First-principles data

CaLa2Pt2PdSn3 (No. 38) by r2SCAN -> computed E_gap 0.0 eV
Cu2InSeS2 (No. 9) by r2SCAN -> near-Fermi-level density of states (DOS, window half-width ≈ 0.4 eV) 0.474 states/eV per atom
SrPtPdO6 (No. 149) by SevenNet-0 (machine-learned potential) -> cell volume per atom 15 Å³ per atom
Hg2MgZnSe4 (No. 82) by PET-OMat-S (machine-learned potential) -> GH 17.39 GPa, modulus of elasticity (Hill average) 46.21 GPa, highest Γ-point phonon frequency of the simulation cell 272.9 cm-1, alloy formation enthalpy from the I-42d parent compounds HgZnSe2 and HgMgSe2 2.174 meV atom⁻¹, ν_VRH 0.329, longitudinal acoustic velocity (polycrystalline average) 3.367 km/s
TlGaSe2 (No. 140) by HSE06 -> computed E_gap 1.1 eV [experiment: TlGaSe2 (monoclinic, C2/c): band gap = 1.95 eV (indirect)]
Sc2MoMn (No. 99), (110) surface, d_slab = 6.4 Å by PBEsol -> computed E_gap 0.0 eV
stannite Cu2CdSnSe4 (No. 121), rhodium incorporated on the tin sublattice, substituted fraction x = 1/4 by PBEsol -> substitution energy E_sub 1.4 eV
Zr2GaN (No. 194), hafnium incorporated on the zirconium sublattice, substituted fraction x = 1/16 by r2SCAN+SOC -> substitution energy E_sub 0.1 eV
Mo3Ir2Ni (Amm2) by r2SCAN -> lattice parameter a 13.12 Å, b-axis lattice constant 2.743 Å, c lattice constant 4.758 Å, density 14.18 g cm⁻³, average nearest-neighbor distance ⟨dNN⟩ 2.680 Å, Mo–neighbour distance averaged over the 12 closest atoms 2.723 Å
D019 MoCo3 (No. 194) by PBEsol -> computed E_gap 0.0 eV
TiVO4 (No. 51) by HSE06 -> maximum local spin moment 0.868 μ_B
Ru5Ni3 (P3m1), Cu substituting for Ru (site 2 of 5), 5% Cu by r2SCAN-L -> near-EF spin polarization -10.79 %, maximum local spin moment 0.348 μ_B
PbSnS2 (No. 14) by HSE06 (remark: doubtful: it includes the strain energy of another functional's geometry) -> E_f -0.5 eV atom⁻¹
CaCu4Al8 (No. 12), mercury incorporated on the aluminum sublattice (14-fold site), substituted fraction x = 1/16 by LDA -> near-Fermi-level density of states (DOS, window half-width ≈ 0.4 eV) 0.240 states/eV per atom
Pt2CuAl (No. 139) by SOGGA (remark: without LO-TO splitting) -> maximum zone-center phonon frequency (no LO-TO splitting) 301 cm-1
Ta3Mo4 (No. 166), (0001) surface, d_slab = 13.0 Å by r2SCAN -> surface energy 3.7 J m⁻²
YTaGe (I4/mmm), Hf substituting for Ta, 1 in 10 by r2SCAN -> near-Fermi-level density of states (DOS, window half-width ≈ 0.4 eV) 0.828 states/eV per atom
Ag17Cu3 (No. 1) by OFR2 (remark: doubtful) -> near-Fermi-level density of states (DOS, window half-width ≈ 0.4 eV) 0.249 states/eV per atom
PdSe2 (Pa-3), Ti substituting for Pd, 1 in 8 by PBEsol -> substitution energy E_sub -1.6 eV
BiNbO4 (No. 15), molybdenum incorporated on the niobium sublattice, substituted fraction x = 1/4 by rMS-RPBEl -> total spin moment ms of the cell 0.999 μ_B, maximum local spin moment 0.764 μ_B
LiSnAs (R-3m), (10-11) surface, 3.6 Å film by GAM -> surface energy 0.2 J m⁻²
ScHfAu4, (010) film, thickness ≈ 9 Å, indexed as {100} in the underlying tetragonal cell, Ag substituted for the outermost Au by HSE06 -> work function Φ 3.8 eV
Ca2B2SiO7 (No. 113), (100) surface, d_slab = 3.5 Å by HSE06 -> surface energy 0.9 J m⁻²
TaNbW2Se8 (No. 156), indium incorporated on the tungsten sublattice (site 2 of 2), substituted fraction x = 1/8 by optPBE-vdW (remark: doubtful: the cells may differ in a second way, such as a distortion that only some of them made, so their differences needn't come from the stated change) -> near-Fermi-level density of states (DOS, window half-width ≈ 0.4 eV) 0.511 states/eV per atom